First-principles data

| Crystal | Space group | Case | Method | Result |
|---|---|---|---|---|
| Li2GeMoS6 | R-3 | - | DFT-r2SCAN | average DOS within approximately ±0.2 eV of the Fermi level 0.156 states/eV per atom |
| Cu3Zn | R-3m | - | DFT (LDA) | average DOS within approximately ±0.2 eV of the Fermi level 0.272 states/eV per atom; mean Fermi speed 10.52 10⁵ m/s |
| VTaSe4 | P-6m2 | - | DFT (LDA) | average DOS within approximately ±0.2 eV of the Fermi level 0.756 states/eV per atom; spin polarization around the Fermi energy -12.94 %; highest spin magnetic moment among all atomic sites 0.646 μ_B |
| MnCuB8 | C2/m | at 3 GPa | DFT-PBEsol | average DOS within approximately ±0.2 eV of the Fermi level 0.290 states/eV per atom; spin polarization around the Fermi energy 2.95 %; highest spin magnetic moment among all atomic sites 0.520 μ_B |